{"compound": "Ti at the Σ5 (310)[001] symmetric tilt grain boundary in fcc Cu", "system": "substituting on the most compressed Cu site, one solute atom per 0.81 nm²", "method": "r²SCAN", "remark": "this method missed its lab check", "segregation energy ΔE_seg from a bulk Cu substitutional site (negative if bound) [eV]": 0.39}